Calculated properties

- H_i near the interfaces of the Hf0.5Zr0.5O2/SiO2/Si(001) stack, 4.8 Å into the amorphous Hf0.5Zr0.5O2 from interface 2, the first interface of SiO2 with Hf0.5Zr0.5O2, bonded to 1 O at charge +1, bonded to 1 Hf + 2 Zr at charge -1: HSE06 (remark: one site in one model; this method missed its lab check) trap energy ET − EV for the +1/-1 transition, referenced to the Si valence band 0.25 eV, separation of the Si conduction-band bottom from the +1/-1 charge-state transition level, E_CBM − ε 0.88 eV, Et − Ev (+1/-1), a-SiO2 3.76 eV, EC − Et (+1/-1, a-SiO2) 3.72 eV, Et − Ev (+1/-1), a-Hf0.5Zr0.5O2 3.46 eV, EC − Et (+1/-1, a-Hf0.5Zr0.5O2) 1.85 eV
- Si dangling bond (three O back bonds) near the SiO2/Si(001) interface (model 4), 3.8 angstroms inside the SiO2 (amorphous) from interface 1: HISS (remark: one site in one model; one charge is only metastable; the same calculation in HSE06 missed its lab check) trap energy ET − EV for the +1/0 transition, referenced to the Si valence band 1.44 eV, trap energy ET − EV for the 0/-1 transition, referenced to the Si valence band 2.53 eV
- nitrogen vacancy near the Si3N4/Si(001) interface, distance to interface 1 = 0.3 Å, in a-Si3N4, Si coordination number 3: r²SCAN (remark: one site in one model; one charge is only metastable; a nearby site is lower; a lower state of another sort isn't counted; the carrier is trapped on other atoms nearby; the defect moves or rebonds away from this site; not converged with the cell's size; the same calculation in HSE06 missed its lab check) trap energy ET − EV for the +1/0 transition, referenced to the Si valence band -0.28 eV
- H_i near the interfaces of the HfO2/SiO2/Si(001) stack, in a-SiO2 at a distance of 0.2 Å from interface 1, where the upper Si(001) surface meets SiO2, attached to 2 Si when q = +1 and 1 Si when q = -1: TASK (remark: one site in one model; a metastable level in HSE06; the same calculation in HSE06 missed its lab check) trap energy ET − EV for the 0/-1 transition, referenced to the Si valence band 0.16 eV